DFT results

According to LDA, InGaS3 (Cc) has a volume per atom of 22.4 Å^3/atom.